{"formula": "SiH₂I₂ on Ni/Si-terminated NiSi(111) with 6.9 preadsorbed Cl atoms/nm²", "case": "slab cell with a surface area of 1.16 nm²", "xc": "RPBE//rev-vdW-DF2", "remark": "the same calculation in rev-vdW-DF2 missed its lab check on clean surfaces; it may split as it lands; an adsorbed state may be short-lived; it binds differently on the clean surface", "adsorption energy relative to that on the clean surface (positive = destabilized) [eV]": 0.10}
{"formula": "AlI₃ on Al/Rh-terminated RhAl(110) with 4.9 preadsorbed I atoms/nm²", "case": "slab cell with a surface area of 1.01 nm²", "xc": "r2SCAN+rVV10//rev-vdW-DF2", "remark": "the same calculation in rev-vdW-DF2 missed its lab check on clean surfaces; an adsorbed state may be short-lived; it may split as it lands; the clean surface was searched harder than the layer", "adsorption energy relative to that on the clean surface (positive = destabilized) [eV]": 2.71}
{"formula": "adsorbed SiH₃SiHSiH₃ on the silicon-terminated (101̄2) surface of TaSi₂ already bearing 3.9 N(CH₃)₂ per square nanometer", "case": "slab cell with a surface area of 1.53 nm²", "xc": "r2SCAN+rVV10//rev-vdW-DF2", "remark": "the same calculation in rev-vdW-DF2 missed its lab check on clean surfaces; the layer rearranges into a higher form than its reference, and a lower one may exist; an adsorbed state may be short-lived; an adsorbate has partly split", "adsorption energy relative to that on the clean surface (positive = destabilized) [eV]": 0.78}
{"formula": "NH₂NH adsorbed on the (101̄5) face of ruthenium with an existing adlayer of 1.8 acac/nm²", "case": "1.69 nm² cell, acac: acetylacetonate", "xc": "rev-vdW-DF2", "remark": "this method missed its lab check on clean surfaces; the clean surface's cell may differ in width", "adsorption energy relative to that on the clean surface (positive = destabilized) [eV]": -0.12}